{"compound": "bare (001) face of TiSi₂ in the C54 structure versus a-HfO₂ with an areal OH density of 6.7 nm⁻²", "system": "initial uptake of tetrakis(dimethylamido)hafnium after the inhibitor butylphosphonic acid (100 Pa; a layer with a one-molecule gap in each cell wherever it stays), under 10 Pa of precursor", "method": "transition-state theory on rev-vdW-DF2//r2SCAN+rVV10 (no better than guessing on published processes)", "remark": "this method missed its lab check on sticking probabilities; first steps on ideal surfaces, not a film's selectivity; one patch of a glass that a learned potential made; the limits are for a further step that takes 1 s or no time; the slab has a lower form; this approach missed its lab check on selectivity; uptake on HfO2 may be too high; uptake on TiSi2(001) is rough", "lower limit of log10 of the uptake rate on TiSi2(001) over that on HfO2 (150 °C)": -8.5, "lower limit of log10 of the uptake rate on TiSi2(001) over that on HfO2 (250 °C)": -8.9, "upper limit of log10 of the uptake rate on TiSi2(001) over that on HfO2 (150 °C)": -5.6, "upper limit of log10 of the uptake rate on TiSi2(001) over that on HfO2 (250 °C)": -4.7}